Computed values

| compound | case | theory | net spin on the atom (in its Voronoi cell) [electrons] |
|---|---|---|---|
| Si | complex formed by a substitutional C atom and an interstitial H atom, charge 0, spin 1/2, about C3v symmetry, nucleus: Si with 4 Si at 2.35 to 2.37 Å, 3.86 Å from the atom with the most spin, mean of 6 alike | DD-PBE0 on HSE06 geometries | 0.006 |